Calculated properties

[DFT-HSE06] baddeleyite (ZrO₂), F dopant on an O site paired with interstitial H, charge +1, spin 1/2, on the O site with 3 Zr at a mean 2.09 Å, about C1 symmetry, nucleus: Zr with 6 O at 2.11 to 2.21 Å and 1 F at 2.23 Å, with the most spin (remark: hardly checked against measurements for such a metal; this charge is never the stable one; the orbital term is left out, and may be large; the isotropic part lacks core polarization): axial hyperfine parameter b of ⁹¹Zr (defined by A∥ = a + 2b) = -13.7 MHz